Computed values

1. BiPTe3 (space group No. 12): r2SCAN+D3(BJ) V/N 31.3 Å³ per atom
2. PdSrTe (space group No. 194), S substitutional on Te (S_Te), substitution level 1/18: HSE06 substitutional energy 0.19 eV
3. InHg2AgS4 (space group No. 8), (010) surface plane, film 8.2 angstroms in thickness: r2SCAN+D3(BJ)+SOC (remark: doubtful: it includes the strain energy of another functional's geometry) surface energy σ 0.39 J/m²
4. SnMoTi (space group No. 139): SevenNet-0 (machine-learned potential) incompressibility 120 GPa
5. Ga3Sc9O2 (space group No. 164), Zn substitutional on Ga (Zn_Ga) (site 2 of 2), substitution level 1/6: r2SCAN+SOC substitutional energy 0.72 eV
6. GaZn3La4 (space group No. 166): HSE06 N(E) within ~0.4 eV of EF 0.787 states/eV per atom, Voigt–Reuss–Hill shear modulus 27.25 GPa, Young's modulus E in the Hill approximation 68.70 GPa, elastic constant C11 90.11 GPa, elastic constant C12 29.58 GPa, elastic constant C13 24.11 GPa
7. Pd6LaSi4 (space group No. 187), Ge substitutional on Si (Ge_Si) (9-fold site), substitution level 1/12: r2SCAN unit cell dimension a 7.092 Å, unit-cell edge length c 4.006 Å, doped-site bond distance d_avg, averaged over the 9 nearest neighbours 2.587 Å, change in average atomic volume 0.658 %
8. Ta2Ti3Ge3 (space group No. 193), neutral vacancy on the Ti sublattice (V_Ti), 32-atom supercell, referenced to the pure elements: MACE-MPA-0 (machine-learned potential) formation energy E_f 2.55 eV